wurtsalt ZnZrN2 (+3% biaxial strain in (0001), no Poisson relaxation) was studied in optB86b-vdW, where its theoretical band gap equals 2.11 eV.